[PBE] orthorhombic lutetium indium aluminum arsenide Lu2InAl2As(010) slab (Amm2, #38), 4.2 Å thick: work function = 3.72 eV
[r2SCAN] orthorhombic Pt2GeSi(010) slab (Pmc21, #26), 18.2 Å thick: work function = 4.67 eV
[PBE] monoclinic tungsten molybdenum silicide WMoSi4(100) slab (C2/m, #12), 15.7 Å thick: work function = 4.46 eV
[PBE] monoclinic titanium iridium silicide TiIrSi2(010) slab (P21/m, #11), 8.0 Å thick: work function = 4.60 eV
[RPBE] fcc Yb (Fm-3m), (001) surface, 10.7 Å film: work function = 2.10 eV [experiment: Yb (Fm-3m): work function = 2.59 eV (photoelectric)]
[PBE] zirconium nickel stannide half-Heusler(110) slab, 10.7 Å thick: work function = 4.01 eV
[PBEsol] hexagonal tantalum indium selenide TaInSe2(11-20) slab (P-6m2, #187), 5.1 Å thick: work function = 4.23 eV
[PBE] rhombohedral Al4C2Si(11-20) slab (R-3m, #166), 8.9 Å thick: work function = 4.06 eV
[PBEsol] cubic hafnium iron selenide HfFeSe(110) slab (F-43m, #216), 8.1 Å thick (remark: doubtful): work function = 3.71 eV
[optB88-vdW] WAsBr (P63mc), sheet, 2 layers (remark: doubtful): work function = 5.83 eV
[PBE] beryllium iron nickel silicide BeFeNiSi, (110)-oriented slab, thickness ≈ 8 Å, Mg substituted for the outermost Be: work function = 3.30 eV
[HSE06] löllingite-type ruthenium diarsenide(100) slab, 13.6 Å thick (remark: doubtful: the step to a band edge, which was taken from another method's bands, may not hold here): work function = 4.95 eV
[PBE] trigonal TaGeSi(0001) slab (P3212, #153), 6.7 Å thick: work function = 4.43 eV
[PBEsol] SrCu2Sb2 (P4/nmm), (100) surface, 6.8 Å film: work function = 4.12 eV
[PBE] tetragonal vanadium manganese phosphide VMnP(100) slab (P4/nmm, #129), 6.9 Å thick (remark: doubtful): work function = 4.28 eV
[PBE] HfZr2Ni3Al3 (Amm2), (010) surface, 5.9 Å film: work function = 3.64 eV
[r2SCAN] rhombohedral MgSiTe3 (R3m, #160), nanosheet, 1L nanosheet (remark: doubtful): work function = 5.84 eV
[PBE] monoclinic Au-Cu-Sn compound AuCu3Sn4(010) slab (C2/m, #12), 8.5 Å thick: work function = 4.44 eV
[PBEsol] orthorhombic iron tetraboride(010) slab (Pnnm, #58), 7.9 Å thick: work function = 5.83 eV
[LDA] monoclinic Nb-Mo compound Nb2Mo3(100) slab (C2/m, #12), 19.4 Å thick: work function = 4.30 eV
[PBE+D3(BJ)] δ′-Al3Li(111) slab, 7.0 Å thick: work function = 4.02 eV
[LDA] cubic lanthanum hexaboride(110) slab (Pm-3m, #221), 5.8 Å thick: work function = 5.01 eV [experiment: work function = 2.5 eV (single crystal, (110) face)]
[MS2] TiSSe (P3m1), sheet, 1 layer: work function = 5.44 eV
[PBEsol] 1H-AlCaSi(11-20) slab (P-6m2, #187), 6.3 Å thick: work function = 4.04 eV